## FeSb2O4 [P42/mbc]
HSE06 results
highest Γ-point phonon frequency including LO-TO splitting: 748 cm-1

## cubic KTaO3
r2SCAN results
highest Γ-point phonon frequency including LO-TO splitting: 807 cm-1

## Aurivillius-phase SrBi2Nb2O9 [Cmc21]
PBE results
highest Γ-point phonon frequency including LO-TO splitting: 843 cm-1

## tetragonal KHF2
r2SCAN, harmonic results
highest Γ-point phonon frequency including LO-TO splitting: 1698 cm-1

## rocksalt RbF [Fm-3m]
r2SCAN results
highest Γ-point phonon frequency including LO-TO splitting: 273 cm-1
longitudinal-optical (LO) phonon frequency at the Brillouin zone center: 273 cm-1
observed: zone-centre LO phonon = 286 cm⁻¹ (NaCl structure, 80 K, inelastic neutron scattering)

## hexagonal CdSe
HSE06 results
highest Γ-point phonon frequency including LO-TO splitting: 204 cm-1
observed: zone-centre LO phonon = 207.1 cm⁻¹ (wurtzite, single crystal, 300 K, 785 nm excitation, Raman scattering)

## t-Na3PS4
HSE06 results
highest Γ-point phonon frequency including LO-TO splitting: 579 cm-1

## magnetite (Fe3O4) [Fd-3m]
vdW-DF2 results
remark: the same as without the splitting, since it is a metal in vdW-DF2
highest Γ-point phonon frequency including LO-TO splitting: 571 cm-1

## I1 Sb1 Se1 [Pnma]
r2SCANh results
highest Γ-point phonon frequency including LO-TO splitting: 231 cm-1

## xenotime YPO4
PBE+D3 results
highest Γ-point phonon frequency including LO-TO splitting: 1150 cm-1

## Be [P63/mmc]
HSE06 results
remark: the same as without the splitting, since it has no polar mode
highest Γ-point phonon frequency including LO-TO splitting: 710 cm-1

## Ba3 O8 V2 [R-3m]
r2SCAN+D3 results
highest Γ-point phonon frequency including LO-TO splitting: 939 cm-1